Within PBEsol, Na2WF6 [Immm] is found to have an elastic Debye temperature of 363.9 K.
Within PET-OMat-S (machine-learned potential), Ti2VAu [Ama2] is found to have an elastic Debye temperature of 366.0 K.